DFT results

A Ge dopant on an In site in MgInGaO₄ (space group Imma) (1 in 4) was studied in SCAN, where its theoretical widest band gap in the vicinity of the Fermi level equals 2.283 eV and its theoretical HOMO-LUMO gap equals 0.000 eV.
Within r²SCAN+rVV10, CuFe₄NiO₈ (space group C2/m) (remark: doubtful) is found to have a theoretical widest band gap in the vicinity of the Fermi level of 0.235 eV and a theoretical HOMO-LUMO gap of 0.235 eV.
The neutral O vacancy (site 7 of 8) in Cd₃Ga₂GeO₈ (space group Cm) (28-atom cell) was studied in RS-DDH, where its theoretical widest band gap in the vicinity of the Fermi level equals 1.779 eV and its theoretical HOMO-LUMO gap equals 1.779 eV.
Within HSE06 hybrid DFT, Rh substituting for Ni in 2H-BaNiO3 (space group P63/mmc) (1 in 6) (remark: doubtful) is found to have a theoretical widest band gap in the vicinity of the Fermi level of 1.925 eV.